First-principles data

crystal  case  functional  remark  result
clean (111) facet of Cu  reaction 2 CH3S* → (CH3S)2 at a full inhibitor layer of methanethiol (bound by MeSH → CH3S* + ½ H2; 6.1 per nm²), A = 1.48 nm² per cell  r2SCAN+rVV10  this method missed its lab check on layers' densities and losses  activation barrier 1.85 eV; reaction energy (to the adsorbed products) 1.83 eV; reaction energy (to the separated products) 2.83 eV; desorption energy of the gaseous product 1.00 eV
OH-functionalized amorphous SiO2 at 4.1 OH/nm²  etch step (*O)2Si(OH)2 + H2O(g) → (*O)Si(OH)3 + *OH (H2O breaking the Si-O back bond; once the site has reacted with 1 H2O), scission of the 1.63 Å bond at the Si with starting Si-O bonds of 1.61, 1.63, 1.63 and 1.63 Å, in-plane cell area 1.45 nm²  rev-vdW-DF2//r2SCAN+rVV10  r2SCAN+rVV10 missed its lab check on barriers; one patch of a glass that a learned potential made; one site of one small amorphous model; the surface is metastable, as it has a lower form  activation barrier (from the adsorbed state) 1.56 eV; transition-state energy (relative to the separated reactants) 0.83 eV; reverse barrier 1.05 eV
amorphous Si2N2O network  reaction Si-O + NH3 → Si-NH2 + H-O of one molecule with one Si-O bond, attack on Si bonded to 3 O and 1 N, cleaving one typical 1.61 Å bond to O that bridges 2 Si at 122°  rev-vdW-DF2 on r2SCAN+rVV10 geometries  barely checked against measurements; a learned potential made the glass; other bonds change too; probably about 0.2 eV too low, to judge by coupled cluster on molecules; includes the molecule's move from another atom, where it may react more easily; the attacked bond doesn't fully break  activation barrier (from the molecule's lowest state beside the bond) 2.62 eV
Cu2O(100) with 5.6 bridging OH/nm² (model of native copper oxide)  reaction OH* + H2 → H* + H2O, A = 1.43 nm² per cell  optB88-vdW//r2SCAN+rVV10  r2SCAN+rVV10 missed its lab check on barriers  activation barrier (from the adsorbed state) 1.12 eV; transition-state energy (relative to the separated reactants) 1.03 eV